{"compound": "OH-terminated α-cristobalite SiO2(101) with 4.9 single Si-OH groups per nm²", "system": "band of the antisymmetric deformation of CH3 bonded to Si (6 modes per cell) at the reacting site before the step O-SiMe3* + HfCl4 → O-HfCl3* + SiMe3Cl (earlier: SiMe3(NMe2) binds at O-H and loses NMe2 as HNMe2), 1.6 nm² cell", "method": "r2SCAN+rVV10", "remark": "such values missed their lab check in r2SCAN+rVV10", "harmonic wavenumber of the lowest mode in the band [cm⁻¹]": 1434, "highest harmonic frequency in the band [cm⁻¹]": 1465, "harmonic wavenumber for polarization perpendicular to the surface [cm⁻¹]": 1460, "harmonic vibrational frequency (E ∥ surface) [cm⁻¹]": 1448}